Simulation summary

non-crystalline InGaZnO4, H atom (neighbours In at 1.83 Å (which has 5 O), In at 2.15 Å (5 O); nearest O at 2.47 and 2.55 Å) at an O vacancy holding one H (charge -1; as H on metal; the missing O was bonded to 3 In and 1 Zn; nearest metals Zn at 1.7 Å, In at 2.0 Å, In at 2.3 Å, In at 2.3 Å and Zn at 3.0 Å)
functional: r2SCAN meta-GGA
remark: such values missed their lab check, which had only other elements; a learned potential made the glass; it may ionize in a larger cell; metals trap two of the electrons, and in HSE06 such forms are almost never as stable as charge +1
²H QCC (C_Q): 0.054 MHz
η (EFG): 0.22